First-principles data

FeSr2BaO5 (No. 71), (010) face, film 11.7 angstroms in thickness | r²SCAN (remark: doubtful) | electronic density of states near the Fermi level (within about 0.2 eV) 0.043 states/eV per atom | spin polarisation in the vicinity of the Fermi level 100 % | largest single-site spin moment (m_max) 3.694 μB
IrNi (I41/amd) | MS-B86bl | electronic density of states near the Fermi level (within about 0.2 eV) 1.044 states/eV per atom | ⟨vF⟩ 3.512 10⁵ m/s
AuRhMg2 (No. 225), (110) face, film 4.5 angstroms in thickness | r2SCAN+SOC | electronic density of states near the Fermi level (within about 0.2 eV) 0.333 states/eV per atom
Zn8Ag2Ir (No. 71), (001) face, film 11.3 angstroms in thickness | OFR2 (remark: doubtful) | electronic density of states near the Fermi level (within about 0.2 eV) 0.336 states/eV per atom
Ni2PtCo2, film, in (110) orientation,, roughly 7 angstroms thick, using the ordered phase's crystallographic axes, outermost platinum atoms replaced by aluminum | GGA-PBEsol | electronic density of states near the Fermi level (within about 0.2 eV) 1.033 states/eV per atom | spin polarisation in the vicinity of the Fermi level -55.11 % | largest single-site spin moment (m_max) 1.870 μB
CuAgCaSi2 (No. 119), (100) face, film 4.1 angstroms in thickness | GGA-PBEsol | electronic density of states near the Fermi level (within about 0.2 eV) 0.605 states/eV per atom
AgPdSrSi2 (No. 119), (100) face, film 4.3 angstroms in thickness | HSE | electronic density of states near the Fermi level (within about 0.2 eV) 0.363 states/eV per atom
In2ZnAg4 (No. 12), (100) face, film 5.8 angstroms in thickness | HSE (remark: doubtful) | electronic density of states near the Fermi level (within about 0.2 eV) 0.346 states/eV per atom
Al2NiSr (No. 160), (11-20) face, film 4.2 angstroms in thickness | r²SCAN (remark: doubtful) | electronic density of states near the Fermi level (within about 0.2 eV) 0.828 states/eV per atom
AuPd3Fe (No. 15), (001) face, film 6.7 angstroms in thickness | HSE | electronic density of states near the Fermi level (within about 0.2 eV) 0.276 states/eV per atom | spin polarisation in the vicinity of the Fermi level -12.29 % | largest single-site spin moment (m_max) 3.654 μB
Y5GeTe4 (I4/m), (001) surface, 9.0 Å film | r²SCAN | electronic density of states near the Fermi level (within about 0.2 eV) 0.447 states/eV per atom
WSTe (No. 216), (001) face, film 10.2 angstroms in thickness | GGA-PBEsol | electronic density of states near the Fermi level (within about 0.2 eV) 0.601 states/eV per atom